First-principles data

| Compound | Symmetry | System | observed | Theory | Phonon contribution to the basal-plane electrical resistivity at 300 K [μΩ cm] | Phonon contribution to the c-axis resistivity at 300 K [μΩ cm] | Total EPC strength λ | Electronic mean free path at T = 300 K [nm] |
|---|---|---|---|---|---|---|---|---|
| Ag2LaSi2 | P4/mmm | - | - | DFT (r2SCAN) | 18.71 | 10.68 | 0.389 | 8.928 |
| B4N3As | P3m1 | (0001) biaxial strain, ε = +1.2% | - | DFT (r2SCAN) | 47.55 | 109.6 | 0.502 | 7.149 |
| Mg6InSn | P-6m2 | - | - | DFT (r2SCAN) | 14.29 | 14.39 | 0.414 | 10.75 |
| W | - | under uniaxial strain of +1% in the [111] direction, other dimensions fixed | unstrained W (Im-3m): resistivity = 5.5 μΩ cm (bulk value), electron–phonon coupling constant = 0.28 (by McMillan's formula); unstrained W (body-centered cubic, Im-3m): resistivity = 5.5 μΩ cm | DFT (PBEsol) | 5.297 | 5.349 | 0.301 | 16.94 |